First-principles data

Crystal & Space group & Functional & Result \\
\hline
intermetallic Hf$_{2}$Re$_{3}$Al & P6$_{3}$/mmc, #194 & r²SCAN & energy of formation -0.54 eV/atom \\
Mg$_{2}$CdO$_{3}$ (magnesium cadmium oxide) & P$\bar{3}$m1, #164 & HSE & computed least direct gap 3.83 eV; computed band gap with spin-orbit coupling 3.65 eV \\
Sc4Si3Te & Cmcm & r²SCAN+rVV10 & bulk modulus 74 GPa \\
V$_{7}$TiAl$_{7}$BO$_{28}$ & P1, #1 & HSE & density 3.58 g/cm³; energy above competing phases 85 meV/atom \\